Computed values

Y2RuIr3Si4 (yttrium ruthenium iridium silicide) (space group C222), Sb atom occupying a Si lattice site (site 2 of 3), on 1 of 12 sublattice sites
functional: DFT (PBEsol)
electronic DOS in a window of about ±0.4 eV centered on the Fermi energy: 0.464 states/eV per atom

Mg2Pb2SnS5 (space group R3m), (11-20) surface, 3.9 Å film
functional: hybrid DFT (HSE06)
calculated lowest direct band-gap energy E_dir: 3.087 eV

CuCo2Ge2 (copper cobalt germanide) (space group P2/c), Al atom occupying a Co lattice site (11-fold site), on 1 of 12 sublattice sites
functional: DFT (PBEsol)
remark: doubtful: it relaxed to a cell whose proportions differ from the given one's by over 8%
electronic DOS in a window of about ±0.4 eV centered on the Fermi energy: 0.571 states/eV per atom
net μ_spin per cell: 0.000 μB
largest local magnetic moment (spin contribution): 0.000 μB

intermetallic Fe5Ni7 (space group C2/m), (100) surface, d_slab = 15.8 Å
functional: DFT (PBEsol)
mean NN distance: 2.434 angstrom
extent of the slab's atomic coordinates along the surface normal: 14.01 angstrom
minimum atomic pair distance r_min: 2.415 angstrom

Zr2Pt3PdSi4 (zirconium platinum palladium silicide) (space group P-4m2), neutral Si vacancy (site 2 of 3), 40-atom supercell
functional: hybrid DFT (HSE06)
electronic DOS in a window of about ±0.4 eV centered on the Fermi energy: 0.338 states/eV per atom

ScNb2O6 (scandium niobium oxide) (space group P21/c), (010) surface, d_slab = 7.1 Å
functional: DFT (PBEsol)
electronic DOS in a window of about ±0.2 eV centered on the Fermi energy: 0.181 states/eV per atom

Cr2AgS4 (space group C2/m), (001) surface, 5.3 Å film
functional: hybrid DFT (HSE06)
remark: doubtful: it includes the strain energy of another functional's geometry
E_surf: 1.58 J/m^2

Nb4WSi3 (niobium tungsten silicide) (space group I4/mcm), (101) surface, d_slab = 9.0 Å
functional: DFT (PBEsol)
E_vac − EF: 4.14 eV

TaNi4P2 (tantalum nickel phosphide) (space group P42/mnm), (001) surface, d_slab = 7.0 Å
functional: DFT (PBEsol)
E_vac − EF: 4.85 eV

Mg2Sc6C (magnesium scandium carbide) (space group Fm-3m)
functional: DFT-LDA
electronic DOS in a window of about ±0.4 eV centered on the Fermi energy: 1.224 states/eV per atom

Mn2CoO6 (manganese cobalt oxide) (space group P-31m), 2D slab, N = 2 layers
functional: DFT (r2SCAN)
total magnetic moment per atom: 0.78 Bohr magnetons per atom

intermetallic Fe2Pd3Ni7 (space group Cmmm)
functional: PET-OMat-S (machine-learned potential)
bulk modulus K: 140 GPa

CoBr2 (space group P-3m1), sheet, 4 layers
functional: LDA+U
largest local magnetic moment (spin contribution): 2.574 μB

Na2ThAs2 (sodium thorium arsenide) (space group P-3m1), neutral Na vacancy, 45 atoms per supercell, pure elements as reference
functional: SevenNet-l3i5 (machine-learned potential)
energy of formation: 0.88 eV

RhPdO2 delafossite, neutral Rh vacancy, 28-atom supercell
functional: PBEsol+DMFT
maximum long-time d-shell magnetic moment in the paramagnetic phase: 0.224 μB
max. d-shell μ_inst: 1.205 μB

intermetallic Mg4Au6InHg (space group P2/m)
functional: DFT-LDA
electronic DOS in a window of about ±0.4 eV centered on the Fermi energy: 0.260 states/eV per atom

TiS2 (space group I4/m), neutral S-on-Ti antisite, 36-atom cell, Ti-rich
functional: WC
remark: doubtful: it includes the strain energy of another functional's geometry
energy of formation: 7.18 eV

intermetallic Co2Pd2Ni5 (space group C2/m)
functional: DFT (PBEsol)
unit-cell edge length a: 10.79 angstrom
b: 3.550 angstrom
unit-cell edge length c: 5.658 angstrom
theoretical density: 10.08 g/cm^3
mean NN distance: 2.454 angstrom
interaxial angle β in the conventional cell: 108.3 °

intermetallic TiNb3 (space group Fm-3m), (110) surface, d_slab = 9.2 Å
functional: DFT (r2SCAN)
mean NN distance: 2.728 angstrom
extent of the slab's atomic coordinates along the surface normal: 6.912 angstrom
minimum atomic pair distance r_min: 2.669 angstrom

La3SeS2 (space group P-3m1), neutral La vacancy (next to 6 S), 24-atom cell
functional: TM
electronic DOS in a window of about ±0.4 eV centered on the Fermi energy: 0.509 states/eV per atom

intermetallic Ru2Co3, slab model of the (100) surface, ≈11-Å-thick layer, film plane {211} in the underlying cubic frame, outermost Ru exchanged for Cu
functional: HISS
total magnetic moment per atom: 1.60 Bohr magnetons per atom

W2Mo2GeSi7 (space group Cm), neutral Si vacancy (next to 2 Mo, 5 Si and 3 W), 36 atoms per supercell, pure elements as reference
functional: PET-OMAD-S (machine-learned potential)
energy of formation: 2.21 eV

In3B2PAs4 (space group Imm2)
functional: DFT-LDA
electronic DOS in a window of about ±0.2 eV centered on the Fermi energy: 0.054 states/eV per atom

HfZr2Se3Te3, As atom occupying a Te lattice site (site 3 of 3) in a sheet, on 1 of 9 sublattice sites
functional: DFT (PBEsol)
E_vac − EF: 5.16 eV

LaZn3Si (space group I4mm), neutral Zn-on-Si antisite, 25-atom cell, from the pure elements
functional: DFT (r2SCAN)
energy of formation: 0.62 eV

CsNa2TaS4 (space group I-42m), (100) surface, 3.6 Å film
functional: DFT (r2SCAN)
E_surf: 0.28 J/m^2

intermetallic Mg14NbBi (space group P-6m2), neutral Mg vacancy (next to 10 Mg and 2 Nb), 48 atoms per supercell, pure elements as reference
functional: DFT (r2SCAN)
energy of formation: 1.43 eV

Mg2HgZn3S6 (space group Cm), Sb substituting for Zn (site 3 of 3), 1 in 9
functional: DFT (PBEsol)
net μ_spin per cell: 0.926 μB
largest local magnetic moment (spin contribution): 0.280 μB

In3Te4 (indium telluride) (space group R-3m), Ti atom occupying an In lattice site (site 2 of 2), on 1 of 12 sublattice sites
functional: HSE06+D3(BJ)
electronic DOS in a window of about ±0.4 eV centered on the Fermi energy: 0.238 states/eV per atom

Cs3RbTe2Cl8Br4 (space group P-4m2)
functional: DFT (r2SCAN)
formation enthalpy: -1.46 eV atom⁻¹

HfSnGe2O8 (space group Imm2), (010) surface, d_slab = 9.9 Å
functional: hybrid DFT (HSE06)
ionization potential: 8.24 eV

ordered Mg0.25Zn0.75Rh (space group R-3m), (11-20) surface, d_slab = 4.2 Å
functional: DFT (r2SCAN)
E_surf: 1.80 J/m^2